DFT results

Within DFT-LDA, V11Ru in C2/m is found to have a density of states within about 0.4 eV of the Fermi energy of 1.334 states/eV per atom.

Within r2SCAN+SOC, a neutral Au vacancy (site 3 of 3) in Pd3Au2Al in C2/m (36-atom cell) is found to have a density of states within about 0.4 eV of the Fermi energy of 0.294 states/eV per atom.

Within r2SCAN+rVV10, Rh2NiInC in P4/mmm, No. 123 is found to have a density of states within about 0.4 eV of the Fermi energy of 0.556 states/eV per atom.

Within mBEEF, cadmium at the magnesium position (next to 4 Ir, 4 Mg and 3 Si) in Mg3Ir2ZnSi2 in P3m1, No. 156 (1 in 12) is found to have a density of states within about 0.4 eV of the Fermi energy of 0.241 states/eV per atom.

ordered Hf0.5Ti0.5N in P6_3/mmc, No. 194 was studied in HISS, where its density of states within about 0.4 eV of the Fermi energy equals 0.045 states/eV per atom.

ordered Ta0.5Nb0.5N in P3m1, No. 156 was studied in DFT-LDA, where its density of states within about 0.4 eV of the Fermi energy equals 0.207 states/eV per atom.

Within rev-vdW-DF2, Zr2TiSe6 in P-31m, No. 162 is found to have a density of states within about 0.4 eV of the Fermi energy of 0.268 states/eV per atom.

La2Ni4AgSb3 in P-4m2, No. 115 was studied in r2SCAN meta-GGA, where its density of states within about 0.4 eV of the Fermi energy equals 0.524 states/eV per atom.

Within GGA-PBEsol, a neutral platinum antisite on the gold site in Sc3Pt2Au in P4/mmm, No. 123 (24-atom cell) is found to have a density of states within about 0.4 eV of the Fermi energy of 0.657 states/eV per atom.

V5IrGa2 in I4/mmm, No. 139 was studied in GGA-PBEsol, where its density of states within about 0.4 eV of the Fermi energy equals 1.231 states/eV per atom.

Zirconium at the tungsten position in hexagonal Laves phase Be2W (1 in 12) was studied in revTPSS, where its density of states within about 0.4 eV of the Fermi energy equals 0.298 states/eV per atom.

Ga4Al4N7As in Cm, No. 8 was studied in GGA-PBEsol, where its density of states within about 0.4 eV of the Fermi energy equals 0.044 states/eV per atom.